{"compound": "adsorbate-free cubic-phase TaN(100) with structural distortion", "system": "C atom (bonded to 2 H, N and C; one of 4 alike) of intact adsorbed Zr(NEtMe)4, coverage 0.65 per nm²", "method": "r2SCAN ΔSCF on r2SCAN+rVV10 geometries", "remark": "its lab check passed, but had no case like this; the thin slab distorts; the surface is metastable, as it has a lower form; the slab is probably too thin, so it may be 0.4 eV off; the hole is probably overscreened in this small cell", "BE(C 1s) relative to the Fermi edge with single-line experimental calibration [eV]": 286.53}
{"compound": "amorphous Al2O3 surface with OH at an areal density of 7.2 nm⁻²", "system": "C atom (bonded to 3 H and C; one of 8 alike) of intact adsorbed Hf(NEt2)4, coverage 0.45 per nm²", "method": "PBEsol ΔSCF on r2SCAN+rVV10 geometries", "remark": "its lab check passed, but had no case like this; one small patch, and a learned potential made the glass; the surface is metastable, as it has a lower form; at best metastable, as a reacted form is lower", "C 1s BE (vs. E_vac of the adsorbate-free surface, one-point calibration to experiment) [eV]": 289.08}
{"compound": "bare Mo(110) slab", "system": "C atom (bonded to N and 3 C) of intact adsorbed Ta(NtBu)(NEt2)3, coverage 0.65 per nm²", "method": "RPBE ΔSCF on r2SCAN+rVV10 geometries", "remark": "its lab check passed, but had no case like this", "BE(C 1s) relative to the Fermi edge with single-line experimental calibration [eV]": 286.23}
{"compound": "pristine bixbyite-type In2O3(111)", "system": "C atom (bonded to H and 2 C) of intact adsorbed acetylacetone (enol), coverage 0.56 per nm²", "method": "HSE06 ΔSCF on r2SCAN+rVV10 geometries", "remark": "at best metastable, as a reacted form is lower", "C 1s BE (vs. E_vac of the adsorbate-free surface, one-point calibration to experiment) [eV]": 288.70}
{"compound": "(101) surface of α-cristobalite SiO2 with a single-silanol density of 4.9 nm⁻²", "system": "C atom (in C6H15O6Si; bonded to H, 2 O and C) of the adsorbed product of the step O-Si(OEt)3* + O3 → O-Si(OEt)2(OCHMe-OOOH)* (earlier: Si(OEt)4 binds at O-H and loses OEt as EtOH), coverage 0.61 per nm²", "method": "PBEsol ΔSCF on r2SCAN+rVV10 geometries", "remark": "its lab check passed, but had no case like this; the product may have lower forms", "C 1s BE (vs. E_vac of the adsorbate-free surface, one-point calibration to experiment) [eV]": 294.03}
{"compound": "hydroxylated wurtzite ZnO(0001) with a bridging OH density of 5.6 × 10¹⁴ cm⁻²", "system": "C atom (in C4H12InN2; bonded to 3 H and N; C-N 1.46 Å; one of 2 alike) of the adsorbed product of the step O-H* + In(NMe2)3 → O-In(NMe2)2* + HNMe2, coverage 0.92 per nm²", "method": "HSE06 ΔSCF on r2SCAN+rVV10 geometries", "remark": "its lab check passed, but had no case like this; the slab has an unscreened polarization field; the slab's own field lowers the top's lines by roughly 0.2 eV against the substrate's; the product may have lower forms", "C 1s BE (vs. E_vac of the adsorbate-free surface, one-point calibration to experiment) [eV]": 288.78}
{"compound": "Cl-terminated Si0.5Ge0.5(100)-(2×1) (one Cl per dimer atom)", "system": "C atom (in C2H5Zn; bonded to 3 H and C) of reacted ZnEt2 (split into C2H5ClZn (with Cl from the slab, on Cl) and C2H5 (on Ge)), coverage 0.82 per nm²", "method": "HSE06 ΔSCF on r2SCAN+rVV10 geometries", "remark": "its lab check passed, but had no case like this; one random arrangement of the alloy; other products may be lower", "C 1s BE (vs. E_vac of the adsorbate-free surface, one-point calibration to experiment) [eV]": 289.92}
{"compound": "monoclinic HfO2(-111) fluorinated to 18.3 F atoms/nm²", "system": "C atom (bonded to 2 C and F; one of 2 alike) of intact adsorbed hexafluorobutadiene, coverage 0.76 per nm²", "method": "PBEsol ΔSCF on r2SCAN+rVV10 geometries", "remark": "its lab check passed, but had no case like this; the surface is metastable, as it has a lower form", "C 1s BE (vs. E_vac of the adsorbate-free surface, one-point calibration to experiment) [eV]": 293.50}
{"compound": "hydroxylated (001) surface of anatase TiO2 with 4.7 terminal OH groups per nm²", "system": "C atom (in C2H6Al; bonded to 3 H and Al; C-Al 1.95 Å) of the adsorbed product of the step O-H* + AlMe3 → O-AlMe2* + CH4, coverage 0.78 per nm²", "method": "HSE06 ΔSCF on r2SCAN+rVV10 geometries", "remark": "its lab check passed, but had no case like this; the real surface's full reconstruction is left out; the product may have lower forms", "C 1s BE (vs. E_vac of the adsorbate-free surface, one-point calibration to experiment) [eV]": 288.07}
{"compound": "pristine (-111) facet of m-ZrO2", "system": "C atom (bonded to 2 F and C) of intact adsorbed hexafluorobutadiene, coverage 0.75 per nm²", "method": "r2SCAN ΔSCF on r2SCAN+rVV10 geometries", "remark": "its lab check passed, but had no case like this; at best metastable, as a reacted form is lower", "C 1s BE (vs. E_vac of the adsorbate-free surface, one-point calibration to experiment) [eV]": 294.61}
{"compound": "bare Ta(110) slab", "system": "C atom (in C6H18N3Si; bonded to 3 H and N; 5.1 Å above the adsorbate-free surface's top heavy atom; one of 5 alike) of reacted SiH(NMe2)3 (split into C6H18N3Si (on Ta) and H (on Ta)), coverage 0.81 per nm²", "method": "RPBE ΔSCF on r2SCAN+rVV10 geometries", "remark": "its lab check passed, but had no case like this; other products may be lower; the hole is probably overscreened in this small cell; a charge-transfer final state, so the main line may lie higher", "BE(C 1s) relative to the Fermi edge with single-line experimental calibration [eV]": 286.26}
{"compound": "Ir(111) surface with a 1/4 ML (2×2) oxygen overlayer in fcc hollow sites", "system": "C atom (in C4H12N2Si; bonded to 3 H and N; one of 4 alike) of reacted SiH2(NMe2)2 (split into C4H12N2Si (on Ir and O), H (on O) and H (on Ir)), coverage 0.98 per nm²", "method": "r2SCAN ΔSCF on r2SCAN+rVV10 geometries", "remark": "its lab check passed, but had no case like this; other products may be lower; the hole is probably overscreened in this small cell", "BE(C 1s) relative to the Fermi edge with single-line experimental calibration [eV]": 285.81}
{"compound": "clean β-Si3N4(10-10) surface", "system": "C atom (bonded to H, 2 C and Ru; one of 10 alike) of intact adsorbed RuCp2, coverage 0.76 per nm²", "method": "PBEsol ΔSCF on r2SCAN+rVV10 geometries", "remark": "its lab check passed, but had no case like this", "C 1s BE (vs. E_vac of the adsorbate-free surface, one-point calibration to experiment) [eV]": 291.60}
{"compound": "clean GaAs(110) surface", "system": "C atom (bonded to 3 H and N; one of 4 alike) of intact adsorbed SiMe2(NMe2)2, coverage 0.74 per nm²", "method": "HSE06 ΔSCF on r2SCAN+rVV10 geometries", "remark": "its lab check passed, but had no case like this", "C 1s BE (vs. E_vac of the adsorbate-free surface, one-point calibration to experiment) [eV]": 290.94}
{"compound": "bare zinc-blende ZnS(110)", "system": "C atom (bonded to 2 H, O and C) of intact adsorbed EtOH, coverage 0.82 per nm²", "method": "HSE06 ΔSCF on r2SCAN+rVV10 geometries", "remark": "its lab check passed, but had no case like this", "C 1s BE (vs. E_vac of the adsorbate-free surface, one-point calibration to experiment) [eV]": 292.08}
{"compound": "bare Ru(0001) slab", "system": "C atom (in C14H18Ru; bonded to H, 2 C and Ru; one of 4 alike) of reacted Ru(EtCp)2 (rearranged), coverage 0.99 per nm²", "method": "RPBE ΔSCF on r2SCAN+rVV10 geometries", "remark": "its lab check passed, but had no case like this; other products may be lower", "BE(C 1s) relative to the Fermi edge with single-line experimental calibration [eV]": 284.46}